First-principles data

## CoSi (cobalt monosilicide) [P4/mmm]
WC results
electronic DOS in a window of about ±0.2 eV centered on the Fermi energy: 0.536 states/eV per atom
spin polarization near EF: -9.14 %
maximum local spin moment: 0.449 Bohr magnetons

## AuCu3-type ScIn3 [Pm-3m]
DFT-PBE results
electronic DOS in a window of about ±0.2 eV centered on the Fermi energy: 0.498 states/eV per atom

## LiPtInGa [F-43m], fixed LiPtAgGa cell
DFT (LDA) results
electronic DOS in a window of about ±0.2 eV centered on the Fermi energy: 0.239 states/eV per atom
Fermi-surface average of vF: 10.49 10⁵ m/s

## β-SrSi2 [I41/amd], +1.5% biaxial strain in the (110) plane
RPBE results
electronic DOS in a window of about ±0.2 eV centered on the Fermi energy: 0.337 states/eV per atom
ΔE vs. the undeformed cell: 4.004 meV atom⁻¹
half-trace of the in-plane stress tensor (compression negative): 1.694 GPa

## IrAl2 [P4/mmm]
revPBE results
electronic DOS in a window of about ±0.2 eV centered on the Fermi energy: 0.315 states/eV per atom
Fermi-surface average of vF: 8.613 10⁵ m/s

## TaAl3 (tantalum trialuminide) [I4/mmm], fixed HfAl3 cell
DFT-PBEsol results
electronic DOS in a window of about ±0.2 eV centered on the Fermi energy: 0.198 states/eV per atom
Fermi-surface average of vF: 3.505 10⁵ m/s

## HfSiGe2 [R3m]
PBEsol+SOC results
remark: doubtful
electronic DOS in a window of about ±0.2 eV centered on the Fermi energy: 0.331 states/eV per atom

## IrPtGe2 [Pmc2_1], -3.6% equibiaxial strain in (010), other strain components zero
DFT (r2SCAN) results
electronic DOS in a window of about ±0.2 eV centered on the Fermi energy: 0.137 states/eV per atom

## Cd2SeTe [Pmmn]
DFT (LDA) results
electronic DOS in a window of about ±0.2 eV centered on the Fermi energy: 0.371 states/eV per atom

## Ge3Si2C [P3m1], -1.5% biaxial strain in the (0001) plane
revPBE results
electronic DOS in a window of about ±0.2 eV centered on the Fermi energy: 0.095 states/eV per atom

## ZrNbSiGe [Pmm2], at 12 GPa
DFT (LDA) results
electronic DOS in a window of about ±0.2 eV centered on the Fermi energy: 0.453 states/eV per atom

## InGaSe2 [P4/mmm], +1.5% biaxial strain parallel to (001)
DFT-PBE results
electronic DOS in a window of about ±0.2 eV centered on the Fermi energy: 0.403 states/eV per atom

## W2Pt [Fm-3m]
DFT (LDA) results
electronic DOS in a window of about ±0.2 eV centered on the Fermi energy: 1.079 states/eV per atom
Fermi-surface average of vF: 4.769 10⁵ m/s

## PdCuIn4 [I422]
WC results
remark: doubtful: the k-mesh, or the interpolation on it, may be too coarse
electronic DOS in a window of about ±0.2 eV centered on the Fermi energy: 0.388 states/eV per atom

## PtAl [Pm-3m], on the lattice of NiAl
DFT-PBE results
electronic DOS in a window of about ±0.2 eV centered on the Fermi energy: 0.301 states/eV per atom
Fermi-surface average of vF: 10.36 10⁵ m/s

## HfN [P63/mmc], -3% biaxial strain in the (0001) plane, other dimensions held
DFT-PBE results
electronic DOS in a window of about ±0.2 eV centered on the Fermi energy: 0.268 states/eV per atom
ΔE vs. the undeformed cell: 47.38 meV atom⁻¹
half-trace of the in-plane stress tensor (compression negative): -22.71 GPa

## Ti2SiGe [Pmmm]
DFT (r2SCAN) results
electronic DOS in a window of about ±0.2 eV centered on the Fermi energy: 0.533 states/eV per atom
Fermi-surface average of vF: 3.990 10⁵ m/s

## Nb3MoO6 [R3]
rSCAN results
electronic DOS in a window of about ±0.2 eV centered on the Fermi energy: 0.648 states/eV per atom

## CoCu3 [Cmmm]
MS2 results
electronic DOS in a window of about ±0.2 eV centered on the Fermi energy: 0.398 states/eV per atom
Fermi-surface average of vF: 5.321 10⁵ m/s
spin polarization near EF: -26.22 %
maximum local spin moment: 1.808 Bohr magnetons

## MoSi4C5 [P3m1], under uniaxial strain of -1.5% in the [0001] direction
PW91 results
electronic DOS in a window of about ±0.2 eV centered on the Fermi energy: 0.142 states/eV per atom

## Mo3Ge2Si4 [Fmm2]
WC results
electronic DOS in a window of about ±0.2 eV centered on the Fermi energy: 0.102 states/eV per atom

## Ni2GeSi [Pmm2]
MS2 results
electronic DOS in a window of about ±0.2 eV centered on the Fermi energy: 0.288 states/eV per atom
Fermi-surface average of vF: 6.141 10⁵ m/s

## Cu3Se2 [Cmm2], -1.2% biaxial strain in the (001) plane
vdW-DF-C09 results
electronic DOS in a window of about ±0.2 eV centered on the Fermi energy: 0.813 states/eV per atom
half-trace of the in-plane stress tensor (compression negative): -0.705 GPa

## Bi2RuAlO6 [R-3]
rSCAN results
electronic DOS in a window of about ±0.2 eV centered on the Fermi energy: 0.402 states/eV per atom
spin polarization near EF: -99.86 %
maximum local spin moment: 0.746 Bohr magnetons